Calculated properties

According to ωB97M-V/SMD//B3LYP-D4, the aqueous cleavage of the Si-O bond of Si(OH)3-OSi(OSiH3)3 (a cluster model of SiO2) by HF2⁻ (3 further explicit waters, etchant at 1 mol/L, associative path) (remark: this method missed its lab check) has an electronic energy of the pre-reaction complex with respect to the separated reactants of -62.1 kJ/mol, an electronic energy of the first saddle point (Si–F bond making with H transfer) relative to the separated-reactant asymptote of -41.9 kJ/mol, an electronic energy of the first intermediate (adduct) relative to the separated reactants of -61.0 kJ/mol, a relative electronic energy of TS2 (H transfer, separated reactants as zero) of -50.0 kJ/mol, a ΔE_elec of INT2 (adduct) vs. separated reactants of -55.4 kJ/mol and a relative electronic energy of TS3 (Si-O scission, separated reactants set to zero) of -41.5 kJ/mol.

At the r²SCAN molecular dynamics level, the recoil ejection of Si from the surface of reconstructed OH-terminated amorphous SiO₂ (kick along the outward normal to the Si atom and not to its ligands, which has 4 Si-O bonds to the surface or its ligands and lies 2.57 Å below the highest atom, 1.45 nm² cell at 0 K, one trajectory after a recoil of 29.8 eV, the departing fragment being the kicked atoms with any ligands that hung on them, less any that have broken away) (remark: a learned potential made the glass) shows an E⊥ of the departing fragment at 54.65 fs of 5.27 eV, an E⊥ of the departing fragment at 66.2 fs of 4.52 eV, an E⊥ of the departing fragment at 78.05 fs of 4.11 eV and an E⊥ of the departing fragment at 89.71 fs of 3.84 eV.

At the r²SCAN+rVV10 level, a 6-atom Zn cluster on hydroxylated monoclinic HfO₂(1̄11), with 2.3 terminal OH and 2.3 bridging OH per nm² (lowest-lying isomer found, unreacted with the support) (remark: this method missed its lab check) shows an Eb/n relative to isolated adatoms (positive = attractive) of 0.26 eV, a ΔE for detaching one adatom to infinite separation on the surface of 0.18 eV, an E_form per atom (vs. bulk metal) of 0.95 eV, a cohesive energy per atom of the adsorbed cluster, including its bonding to the surface, vs. free atoms (positive = bound) of 0.74 eV, an energy cost of dividing into two surface-bound clusters with 4 and 2 atoms of 0.67 eV and an energy cost of dividing into two surface-bound clusters with 3 and 3 atoms of 1.08 eV.

At the HISS level, the oxygen-vacancy–hydrogen complex near the interface of m-HfO₂(001) grown on a-SiO₂ (0.5 Å from interface 2 in m-HfO₂) (remark: one site in one model; includes a wider rearrangement of the stack; not checked against measurements) shows a binding energy Eb referenced to an isolated H atom, positive for a bound state, with the defect charge unchanged at +1 of 3.50 eV and a binding energy (positive if bound) relative to a free H atom (Fermi level at mid-gap of monoclinic HfO2) of 2.97 eV.

According to RPBE on r²SCAN geometries, zinc in place of an tungsten atom in amorphous W₄N (site average) (remark: not checked against measurements; a learned potential made the glass) has a substitutional energy with respect to bulk zinc and bulk tungsten of 0.55 eV.

According to HSE, hafnium on the gallium site adjacent to an oxygen interstitial in monoclinic Ga₂O₃ (lowest formation energy configuration for each q) (remark: the pair may not be bound; not checked against measurements) has a (+2/+1) defect level above the top of the valence band of 0.90 eV, a rate of change with pressure of ET − EV for the (+2/+1) level of -6 meV/GPa and a d[EC − ε(+2/+1)]/dP of 52 meV/GPa.

According to RPBE//rev-vdW-DF2, BH₃* + Cl* → BH₂* + HCl* over Ir(111) at an Cl precoverage of 7.8 per nm² (in-plane cell area 1.03 nm²) (remark: the layer rearranges into a higher form than its reference, and a lower one may exist; the search may have missed a lower arrangement of the layer; further bonds break past the saddle) has an activation energy relative to the separately adsorbed reactants of 0.93 eV.

At the optB88-vdW//rev-vdW-DF2 level, CH₂CHO(a) → CH₂CO(a) + H(a) on the Pt(111) facet (remark: not checked against measurements) shows a ΔrE for separately adsorbed species of -0.58 eV.

According to HSE, amorphous gallium zinc oxide (2:1 Ga:Zn) with one O replaced by Cl (3-fold O site, pre-defect distances 1.82/1.84 Å to Ga and 1.95 Å to Zn) (remark: a learned potential made the glass; not checked against measurements; one site in one model; one of its charges may have a lower form; includes a lasting rearrangement of the glass) has a (+1/−1) defect level below the bottom of the conduction band of -0.54 eV.

At the DD-PBE0 on HSE06 geometries level, substitutional manganese in α-Ge (at the measured lattice, charge -1, spin 2, about Cs symmetry, nucleus: Ge with 3 Ge at 2.43 to 2.45 Å and 1 Mn at 2.50 Å, 2.5 Å from the atom with the most spin) shows an integrated spin magnetization in the atom's Voronoi volume of -0.121 electrons.

At the B2GP-PLYP-D3(BJ)//ωB97X-D3(BJ) level, gaseous Hf(SiH3)(NMe2)3 (name: tris(dimethylamido)(silyl)hafnium) (remark: not checked against measurements; the ion is at best metastable) shows an anion vertical detachment energy of 0.29 eV.

According to GGA-PBEsol, CoSi₂(111) (Si-terminated)/β-Si₃N₄(0001) CSL interface with Ag in place of Co (A = 0.49 nm² per solute, coincidence lattice of 4:1 surface meshes, azimuthal rotation 0°, Si₃N₄ strained by -1.2% and -1.2%) (remark: not checked against measurements; an idealized interface, with no sites tried inside the Si3N4; depends on the coverage, as the cell is narrow) has a segregation energy at the most stable site, relative to a substitutional site in bulk CoSi₂ (negative = favorable segregation) of -0.87 eV.